AgZr₃ (No. 187)
functional: DFT-r2SCAN
bulk resistivity × MFP, basal plane: 11.09 10⁻¹⁶ Ω m²
c-axis resistivity–mean free path product: 12.33 10⁻¹⁶ Ω m²

Sc2In3Ga3N8 (P3m1)
functional: PET-MAD-S 1.6 (machine-learned potential)
G_VRH: 62.79 GPa
Young's modulus E in the Hill approximation: 165.7 GPa
C11: 243.1 GPa
C12: 110.6 GPa
C13: 105.4 GPa
C33: 250.7 GPa

MgCd₇SSe₇ (No. 156), (0001) biaxial strain, ε = -1%
functional: PET-OMAD-S+D3(BJ) (machine-learned potential)
cell volume per atom: 26.3 Å³ per atom

NbWRu₆Si₄ (No. 139), [001] axis strained uniaxially by -1%
functional: DFT-PBEsol
lowest zone-centre optic mode frequency (negative when imaginary): 68.53 cm^-1